First-principles data

ZrSnSeS2 (space group Pnma) / hybrid DFT (HSE06) / calculated lowest direct bandgap: 1.43 eV